First-principles data

PtTa₂Se₆, neutral vacant Ta site in a sheet, 27-atom cell, chemical potentials of the pure elements by r2SCAN+D3(BJ)-ATM (remark: doubtful: it includes the strain energy of another functional's geometry) -> energy of formation 5.43 eV
cubic RhPtSi in F4̄3m, neutral Pt antisite on the Rh site, 48-atom cell, chemical potentials of the pure elements by MACE-MPA-0 (machine-learned potential) -> energy of formation 0.23 eV
tetragonal Sr₂Pd₄Zn₃Al in P4̄m2, neutral vacant Zn site (5-fold site), 30-atom cell, chemical potentials of the pure elements by r2SCAN+rVV10 -> energy of formation 1.35 eV
rhombohedral LaOH in R3̄m, neutral vacant H site, 24-atom cell, chemical potentials of the pure elements by PBEsol+D3 (remark: doubtful: it includes the strain energy of another functional's geometry) -> energy of formation 1.52 eV
Pt2Se3Te, neutral Pt vacancy (next to 5 Se and 1 Te) in a sheet, 24-atom cell, from the pure elements by rVV10 (remark: doubtful: the cell, or its vacuum, may be too small for this result) -> energy of formation 2.61 eV
trigonal HfZrTa₂Te₈ in P3̄m1, neutral native Te interstitial, 36-atom cell, chemical potentials of the pure elements by r2SCAN+rVV10 (remark: doubtful: the cells may differ in a second way, such as a distortion that only some of them made, so their differences needn't come from the stated change) -> energy of formation 1.69 eV
rhombohedral BaMgS₂O₈ in R3̄, neutral vacant Mg site, 48-atom cell, chemical potentials of the pure elements by r2SCAN+D3(BJ) -> energy of formation 11.53 eV
monoclinic Mn₆N in C2/m, neutral Mn antisite on the N site, in the manganese-rich limit, using a cell of 28 atoms by r2SCAN meta-GGA (remark: doubtful) -> energy of formation 6.09 eV
tetragonal Sc₅Ag₄In in P4/mmm, neutral vacant Ag site (site 2 of 2), 40-atom cell, chemical potentials of the pure elements by DFT (PBEsol) -> energy of formation 1.54 eV
trigonal Cr₂Ti₃NbN₆ in P3m1, neutral vacant Ti site (site 3 of 3), 48-atom cell, chemical potentials of the pure elements by r2SCAN meta-GGA -> energy of formation 3.14 eV
Ga2Al5As4Sb3 in R3m, neutral Al vacancy (site 4 of 5), 42-atom cell, from the pure elements by DFT (PBEsol) (remark: doubtful: it relaxed to a cell whose proportions differ from the given one's by over 8%) -> energy of formation 3.53 eV
monoclinic LaNi₂GeN in C2/c, neutral vacant Ge site, 30-atom cell, chemical potentials of the pure elements by HSE06 hybrid DFT (remark: doubtful: it includes the strain energy of another functional's geometry) -> energy of formation 2.39 eV
tetragonal Cs₂CuAuI₆ in I4/mmm, neutral vacant I site (6-fold site), 30-atom cell, chemical potentials of the pure elements by r2SCAN meta-GGA -> energy of formation 0.90 eV
Ta2NbC3 in P-3m1, neutral C vacancy (site 3 of 3), 48-atom cell, from the pure elements by SG4 (remark: doubtful: it includes the strain energy of another functional's geometry) -> energy of formation 0.57 eV
Hf3Zr2CN4 in R3m, neutral Hf vacancy (site 2 of 3), 30-atom cell, from the pure elements by optB88-vdW (remark: doubtful: it includes the strain energy of another functional's geometry) -> energy of formation 4.94 eV
AuInSn in Cm, neutral Au vacancy (site 1 of 4), 36-atom cell, from the pure elements by r2SCAN+rVV10 -> energy of formation 1.05 eV
trigonal YSc₃Zn₈ in P3m1, neutral Zn antisite on the Sc site (next to 3 Sc, 1 Y and 12 Zn), 36-atom cell, chemical potentials of the pure elements by DFT (PBEsol) -> energy of formation 0.62 eV
ScMnAl in Imma, neutral Mn-on-Al antisite, 36-atom cell, from the pure elements by HSE06 hybrid DFT (remark: doubtful: it includes the strain energy of another functional's geometry) -> energy of formation -16.21 eV
Au3AgZn4 in R-3m, neutral Au vacancy (14-fold site), 32-atom cell, from the pure elements by PET-OMAD-S (machine-learned potential) -> energy of formation 0.90 eV
Hf2Pt2S3Se5, neutral Se vacancy (site 2 of 3) in a sheet, 36-atom cell, from the pure elements by DFT (PBEsol) -> energy of formation 1.00 eV
monoclinic Ta₃MoAs₃P in Cm, neutral vacant Ta site (site 1 of 3), 24-atom cell, chemical potentials of the pure elements by DFT (PBEsol) -> energy of formation 2.49 eV
CsCl-type osmium monosilicide, neutral vacant Os site, in the silicon-rich limit, using a cell of 32 atoms by PET-OMAD-S (machine-learned potential) -> energy of formation 0.90 eV
trigonal ZrTi₂N₃ in P3̄m1, neutral vacant Ti site (site 3 of 3), 48-atom cell, chemical potentials of the pure elements by HSE06 hybrid DFT (remark: doubtful: it includes the strain energy of another functional's geometry) -> energy of formation 3.56 eV
trigonal TaPt₂SSe₅ in P3m1, neutral vacant Pt site (next to 3 S and 3 Se), 36-atom cell, chemical potentials of the pure elements by rVV10 -> energy of formation 3.33 eV